When Si3Ge (P-4m2) with P on 2.08% of the Ge sites (2.5×10²⁰ cm⁻³) (ordered alloy, periodic array of neutral dopants, at the undoped r2SCAN lattice, no spin-orbit coupling) is calculated with LAK on r²SCAN geometries (remark: the same calculation in HSE06 missed its lab check), the electron effective mass from the plasma frequency (undoped host, rigid bands, same n) is 0.450 m0 and the unscreened ħω_p (undoped host, rigid bands, same electron concentration) is 0.877 eV.
When interstitial Hf in hexagonal La2O3 [#164] (at the energy minimum of the migration path) is calculated with r2SCAN meta-GGA (remark: not checked against measurements), the relaxation volume in charge state +4 with the Fermi level at the valence band maximum is 40.8 Å³ and the ΔV_rel (q = +4, EF = EC) is 42.0 Å³.
When the reaction Mg* + 2 Cl* + 2 CF3COOH(g) → Mg vacancy + Mg(CF3COO)2(g) + 2 HCl(g) at a top Mg atom (originally bonded to 5 Cl) on (10-14) facet of MgCl2 (A = 1.56 nm² per surface cell) is calculated with RPBE//r²SCAN+rVV10 (remark: r2SCAN+rVV10 missed its lab check on which materials etch), the overall reaction energy per removed atom is 1.64 eV.
When P21/c ZrO2 with 18.8% of the cations replaced by Sb, charge-balanced by O vacancies at 4.69% site concentration (relaxed lattice parameters and positions (zero stress), one Zr26Sb6O61 SQS, no configurational averaging) is calculated with HSE06 hybrid DFT (remark: not checked against measurements), the mean electronic dielectric constant is 4.73.